Calculated properties

When a pair made of substitutional Al and substitutional S (AlSi–SSi) in diamond cubic silicon (Fd-3m, #227) (charge 0, spin 1/2, about Cs symmetry, nucleus: Si with 4 Si at 2.35 to 2.36 Å, 3.66 Å from the atom with the most spin) is calculated with HSE06 hybrid DFT (remark: the isotropic part lacks core polarization), the principal ²⁹Si hyperfine value (smallest in size) is -19.3 MHz, the principal ²⁹Si hyperfine value (middle in size) is -21.0 MHz and the principal ²⁹Si hyperfine value (largest in size) is -24.2 MHz.

We ran DD-RSH-CAM on a Ga substitutional on Zn (GaZn) in zinc-blende ZnSe (remark: a lower state may be missing; a charge may not be stable; this method missed its lab check) and found that its transition level above valence band (+1/-1) is 2.99 eV and its transition level below conduction band (+1/-1) is 0.09 eV.

We ran r²SCAN+rVV10 on Ta_3 supported on bare W₂N(001) with the tetragonal β-Mo₂N structure (lowest form found, unreacted with the surface) (remark: this method missed its lab check; rests on an intact structure that is metastable against reacting with the surface; the slab's magnetism may be an artefact; the surface is metastable, as it has a lower form) and found that its binding energy per atom against isolated adatoms (positive if bound) is 0.56 eV, its energy to detach one atom as an isolated adatom is 1.13 eV, its energy per atom relative to the bulk metal is 1.02 eV and its binding energy per atom against free atoms (positive if bound) is 7.28 eV.

When substitutional hydrogen on an oxygen site, H_O, in amorphous indium gallium zinc oxide (In:Ga:Zn = 5:1:6) is calculated with DD-PBE0 (remark: a learned potential made the glass; not checked against measurements), the standard deviation over sites of the reaction energy per H of filling the vacancy from H2 gas (charge 0 when empty and +1 when filled, Fermi level at the conduction band minimum) is 0.35 eV and the standard deviation over sites of the reaction energy per H of filling the vacancy from H2 gas (charge +2 when empty and +1 when filled, Fermi level at the conduction band minimum) is 0.47 eV.